First-principles data

compound & symmetry & case & theory & result & experimental value \\
\hline
cubic FeV & Pm$\bar{3}$m & - & r2SCAN & density 7.01 g/cm³; energy above competing phases 55 meV/atom; cohesive energy 4.72 eV/atom; states at Fermi level 0.81 per eV per atom & - \\
monoclinic ScBi$_2$S$_4$Cl & C2/m & - & r²SCAN+D3 & density 5.69 g/cm³; energy above competing phases 11 meV/atom & - \\
monoclinic Tc$_2$TiO$_6$ & C2/m & - & r2SCAN & density 6.05 g/cm³; cohesive energy 5.99 eV/atom & - \\
rosiaite-type SrSb$_2$O$_6$ & - & - & r²SCAN+rVV10 & density 5.49 g/cm³; energy above competing phases -86 meV/atom; cohesive energy 4.87 eV/atom & - \\
rhombohedral Gd$_4$C$_2$NF & R$\bar{3}$m & - & r2SCAN & density 8.52 g/cm³; energy above competing phases 27 meV/atom; cohesive energy 6.00 eV/atom; states at Fermi level 0.04 per eV per atom & - \\
orthorhombic Hg$_4$AsI$_5$ & Cmce & - & r²SCAN+rVV10 & density 6.94 g/cm³; energy above competing phases -12 meV/atom; cohesive energy 1.62 eV/atom & - \\
trigonal Ce$_2$O$_2$CN$_2$ & P$\bar{3}$m1 & - & r2SCAN & density 5.21 g/cm³; energy above competing phases -46 meV/atom; cohesive energy 6.68 eV/atom & - \\
trigonal Mo$_2$W$_9$Ta$_7$ & P$\bar{3}$m1 & - & r2SCAN & density 17.32 g/cm³; cohesive energy 7.84 eV/atom; states at Fermi level 0.43 per eV per atom & - \\
Y2NiAl4Ge2 & I4/mmm & - & r2SCAN & density 4.93 g/cm³; energy above competing phases -24 meV/atom; cohesive energy 4.58 eV/atom; states at Fermi level 0.33 per eV per atom & - \\
tetragonal AuPd$_2$RbO$_4$ & I4/mmm & spin-unpolarized & r2SCAN & density 7.75 g/cm³; cohesive energy 3.55 eV/atom & - \\
tetragonal CuS & P4/nmm & - & r²SCAN+rVV10 & density 4.67 g/cm³; cohesive energy 3.72 eV/atom; states at Fermi level 0.906 per eV per atom & CuS (P63/mmc): cohesive energy = 670.2 kJ/mol (standard enthalpy of atomisation at 298 K); CuS (hexagonal, P63/mmc): density = 4.68 g/cm³ (293 K) \\
LiZnSb & F-43m & - & PBE & density 5.14 g/cm³; energy above competing phases -43 meV/atom; cohesive energy 2.18 eV/atom & LiZnSb (GaGeLi type, P63mc): density = 5.222 g/cm³ \\
tetragonal LuLiO$_2$ & I4$_1$/amd & - & r2SCAN & density 7.50 g/cm³; energy above competing phases 7 meV/atom; cohesive energy 6.07 eV/atom & - \\
rhombohedral PdAgKBr$_6$ & R3 & - & r2SCAN & density 4.72 g/cm³; energy above competing phases 38 meV/atom; cohesive energy 2.47 eV/atom & - \\
rhombohedral PtLaGe & R32 & - & r2SCAN & density 10.07 g/cm³; energy above competing phases 18 meV/atom; cohesive energy 5.69 eV/atom; states at Fermi level 0.32 per eV per atom & - \\
BaPaNbO6 & P6322 & - & r2SCAN & density 5.98 g/cm³; energy above competing phases 53 meV/atom; cohesive energy 6.92 eV/atom & - \\
trigonal V$_5$Li$_2$F$_{12}$ & P312 & - & PBE & density 3.66 g/cm³; energy above competing phases 142 meV/atom & - \\
cubic BiNiHf & F$\bar{4}$3m & - & r2SCAN & density 12.35 g/cm³; energy above competing phases 158 meV/atom; cohesive energy 4.67 eV/atom; states at Fermi level 0.56 per eV per atom & - \\
rhombohedral K$_4$RbAs$_2$ & R$\bar{3}$m & - & r²SCAN+rVV10 & density 2.57 g/cm³; energy above competing phases 34 meV/atom; cohesive energy 1.97 eV/atom & - \\
tetragonal Fe$_5$SiB$_2$ & I4/mcm & - & r2SCAN & density 6.91 g/cm³; energy above competing phases -3 meV/atom; cohesive energy 5.31 eV/atom; states at Fermi level 0.52 per eV per atom & - \\
tetragonal Pt$_3$Ni & I4/mmm & - & PBEsol & density 19.11 g/cm³; states at Fermi level 1.85 per eV per atom & - \\
tetragonal NiLaBaO$_4$ & I4mm & - & r²SCAN+rVV10 & density 6.94 g/cm³; energy above competing phases 12 meV/atom; cohesive energy 5.90 eV/atom; states at Fermi level 0.11 per eV per atom & - \\
monoclinic AuLi$_2$Sb & C2/c & - & HSEsol & density 7.82 g/cm³ & - \\
CoMnF5 & C2/c & - & r²SCAN+U & density 3.89 g/cm³; energy above competing phases 91 meV/atom & - \\